Computed values

Formula	Space group	Functional	Remark	Alloy formation enthalpy from the Cm parent compounds BeMg2Te2Se and BeMg2SeS2 [meV per atom]
monoclinic Mg2BeTeSeS	Cm	AM05	doubtful: it includes the strain energy of another functional's geometry	-16.69